Computed values

1. orthorhombic B2 Rh6 Si1 (Immm): r²SCAN mean interband ε2 from 800 to 2500 nm 53
2. orthorhombic Ca1 Si1 Zn1 (Pnma): r²SCAN mean interband ε2 from 800 to 2500 nm 9.2
3. rhombohedral Ga2 Sc2 Zn15 (R-3m): r²SCAN mean interband ε2 from 800 to 2500 nm 49
4. Ba5Ga5Pb (P-6m2): r²SCAN mean interband ε2 from 800 to 2500 nm 21
5. tetragonal Ni1 Ru1 Ta1 Zn1 (I-4m2): r²SCAN mean interband ε2 from 800 to 2500 nm 24
6. tetragonal Bi1 Pd2 Zr2 (P4/mbm): r²SCAN mean interband ε2 from 800 to 2500 nm 39
7. Zr2Ni2P3 (C2/m): r²SCAN mean interband ε2 from 800 to 2500 nm 37
8. Ba2YCu3O7 (Pmmm): r²SCAN mean interband ε2 from 800 to 2500 nm 6.7
9. tetragonal Ca2 Mg1 Sn4 Zn3 (P-4m2): r²SCAN mean interband ε2 from 800 to 2500 nm 14
10. tetragonal Al1 Hf1 Rh2 (I4/mmm): r²SCAN mean interband ε2 from 800 to 2500 nm 15
11. K2Po5 (C2/m): r²SCAN+rVV10 mean interband ε2 from 800 to 2500 nm 17
12. rhombohedral Au15 Sb2 Sr2 (R-3m): r²SCAN mean interband ε2 from 800 to 2500 nm 47
13. tetragonal Cu4 Ga2 Mg1 Zn1 (P4/mmm): r²SCAN mean interband ε2 from 800 to 2500 nm 9.3
14. Ta5NbRu6 (Immm): r²SCAN mean interband ε2 from 800 to 2500 nm 34
15. rhombohedral Au1 Cu1 Pt2 Sc4 (R-3m): r²SCAN mean interband ε2 from 800 to 2500 nm 26
16. tetragonal Ag1 C1 Rh1 Y2 (P4/mmm): r²SCAN mean interband ε2 from 800 to 2500 nm 22
17. monoclinic Au1 Cu4 Zn1 (P21/m): r²SCAN mean interband ε2 from 800 to 2500 nm 22
18. tetragonal N1 Pt1 Rh1 Sr2 (P4/mmm): r²SCAN mean interband ε2 from 800 to 2500 nm 22
19. Ti6ZnC4 (Cmcm): r²SCAN mean interband ε2 from 800 to 2500 nm 28
20. HfTi2P (Cmcm): r²SCAN mean interband ε2 from 800 to 2500 nm 33
21. monoclinic Co1 Ni1 P6 (C2/m): r²SCAN mean interband ε2 from 800 to 2500 nm 9.8
22. monoclinic Au9 Y1 Zn3 (C2/m): r²SCAN mean interband ε2 from 800 to 2500 nm 54
23. tetragonal La1 P1 Ru2 Si1 (I4mm): r²SCAN mean interband ε2 from 800 to 2500 nm 18
24. tetragonal Be1 Nb1 Pt2 (P4/mmm): r²SCAN mean interband ε2 from 800 to 2500 nm 31